bare (110)-oriented tungsten surface, surface W atom (bonded to 10 W, and to N of the adsorbate; 0.1 Å above the adsorbate-free surface's top heavy atom; one of 2 alike) beside the adsorbed product of the step SiMe3(NMe2) → SiMe3* + NMe2*, surface coverage 0.88 nm⁻²
functional: r²SCAN+rVV10
remark: the product may have lower forms
shortest W–W bond: 2.69 Å
d_max(W–W): 3.22 Å
W–N bond length to the adsorbate: 2.21 Å